DFT results

(11-1) CsCoF6 surface in R-3m
functional: r2SCAN meta-GGA
specific surface energy: 0.07 J/m2

Tl3HoS3 in P21/m, (102) surface
functional: r2SCAN+rVV10
specific surface energy: 0.26 J/m2

(100) SrRhZn3 surface in P4/nmm
functional: r2SCAN meta-GGA
specific surface energy: 0.91 J/m2

(001) CuTaF6 surface in P42/mcm
functional: r2SCAN+rVV10
remark: perhaps lowered by a distortion
specific surface energy: 0.25 J/m2

(011) Sc6MgNi2 surface in Immm, without spin polarization
functional: r2SCAN meta-GGA
specific surface energy: 1.36 J/m2

(10-11) V2CP MAX phase surface in P63/mmc
functional: r2SCAN meta-GGA
specific surface energy: 2.10 J/m2

Ca3FeRhO6 in R-3c, (21-31) surface
functional: r2SCAN meta-GGA
remark: perhaps lowered by a distortion
specific surface energy: 1.27 J/m2

Bi2CoFeO6 in P4mm, (101) surface
functional: r2SCAN meta-GGA
remark: may be polar
specific surface energy: 0.99 J/m2

(10-1) As16S17 surface in P1
functional: r2SCAN+rVV10
specific surface energy: 0.16 J/m2

(22-1) NaScSi2O6 pyroxene surface
functional: r2SCAN meta-GGA
specific surface energy: 1.21 J/m2

Ba2CdTe3 in Pnma, (102) surface
functional: r2SCAN+rVV10
specific surface energy: 0.56 J/m2

MgAl2SiN4 in I-42m, (103) surface
functional: r2SCAN+rVV10
specific surface energy: 3.10 J/m2

(0001) TaAu2 surface in P6/mmm
functional: r2SCAN meta-GGA
specific surface energy: 1.61 J/m2

SrReO4 in Pbcn, (111) surface
functional: r2SCAN meta-GGA
specific surface energy: 0.46 J/m2

TiSn2O4 in P42/mbc, (110) surface
functional: r2SCAN+rVV10
specific surface energy: 0.42 J/m2

(10-14) ordered Hg0.5Zn0.5S surface in R3m
functional: r2SCAN meta-GGA
specific surface energy: 0.38 J/m2